Calculated properties

thermal ALD of CuAl2 on Al-terminated θ-CuAl2(001) from Cu(hfac)(cod), then Al(CH3)3, doses: 10 Pa for 2 s then 100 Pa for 10 s, with 5 s purges, cod: 1,5-cyclooctadiene, hfac: hexafluoroacetylacetonate by a mean-field microkinetic model on RPBE//rev-vdW-DF2 (worse than guessing on published processes) (remark: this model missed its lab check; the precursor already loosens a ligand as it lands; the model has no sink for the precursor's carbon, so any that stays limits growth; saturation is unsure, as dense layers rebuild the surface; the cycles deposit an excess of the co-reactant's metal, with solid C favoured; the co-reactant alone keeps depositing its own metal) => net Al growth per cycle (400 °C) 2.2 atoms/nm², net Cu growth per cycle (400 °C) 0.00 atoms/nm²
thermal ALD of NiAl on Al/Ni-terminated NiAl(110) from Ni(dmap)2, then Al(CH3)3, doses: 10 Pa for 2 s then 100 Pa for 10 s, with 5 s purges, dmap: 1-dimethylamino-2-propoxide by a mean-field microkinetic model on RPBE//rev-vdW-DF2 (worse than guessing on published processes) (remark: this model missed its lab check; growth from the precursor alone may be false; the model has no sink for the precursor's carbon, so any that stays limits growth; the cycles deposit an excess of the co-reactant's metal, with solid C favoured) => net Al growth per cycle (400 °C) 1.2 atoms/nm², net Ni growth per cycle (400 °C) 0.00 atoms/nm²
thermal ALD of CuAl on Al/Cu-terminated η2-CuAl(001) (axes b < c < a) from [CuI]3, then AlI3, then H2, doses: 10 Pa for 2 s then 100 Pa for 10 s then 100 Pa for 10 s, with 5 s purges by a mean-field microkinetic model on optB88-vdW//rev-vdW-DF2 (worse than guessing on published processes) (remark: this model missed its lab check; growth may be false or begin too cold, as the functionals may put it too far downhill; growth from the precursor alone may be false; unlimited, CVD-like growth from an endless supply of gas, off the film's composition) => net Al growth per cycle (300 °C) 0.00 atoms/nm², net Cu growth per cycle (300 °C) 6000 atoms/nm², net Al growth per cycle (400 °C) 0.00 atoms/nm², net Cu growth per cycle (400 °C) 67000 atoms/nm²
thermal atomic layer deposition of Ni2Al3 from Ni(CO)4 followed by AlH(CH3)2 on the Al-terminated Ni2Al3(10-11) surface, doses: 10 Pa for 2 s then 100 Pa for 10 s, with 5 s purges by a mean-field microkinetic model on RPBE//rev-vdW-DF2 (worse than guessing on published processes) (remark: this model missed its lab check; growth from the precursor alone may be false; the model has no sink for the precursor's carbon, so any that stays limits growth; the cycles deposit an excess of the co-reactant's metal, with solid Al4C3 favoured; the co-reactant alone keeps depositing its own metal; not yet steady) => net Al growth per cycle (200 °C) 23000 atoms/nm², net Ni growth per cycle (200 °C) 0.00 atoms/nm²
thermal ALD of ZrAl3 on Al-terminated D023-ZrAl3(110) from ZrF4, then AlI3, then H2, doses: 10 Pa for 2 s then 100 Pa for 10 s then 100 Pa for 10 s, with 5 s purges by a mean-field microkinetic model on optB88-vdW//rev-vdW-DF2 (worse than guessing on published processes) (remark: this model missed its lab check; saturation is unsure, as dense layers rebuild the surface; no growth of ZrAl3; that may be false, as this functional puts deposition too far uphill; the outcome rests on a by-product's vapour pressure, which is very unsure) => net Al growth per cycle (200 °C) 0.00 atoms/nm², net Zr growth per cycle (200 °C) 0.00 atoms/nm²
thermal ALD of CoAl on Al/Co-terminated CoAl(110) from Co(EtCp)2, then Al(C2H5)3, doses: 10 Pa for 2 s then 100 Pa for 10 s, with 5 s purges by a mean-field microkinetic model on rev-vdW-DF2 (worse than guessing on published processes) (remark: this model missed its lab check; the model has no sink for the precursor's carbon, so any that stays limits growth; no growth of CoAl; that may be false, as this functional puts deposition too far uphill) => net Al growth per cycle (200 °C) 0.00 atoms/nm², net Co growth per cycle (200 °C) 0.00 atoms/nm², net Al growth per cycle (300 °C) 0.00 atoms/nm², net Co growth per cycle (300 °C) 0.00 atoms/nm²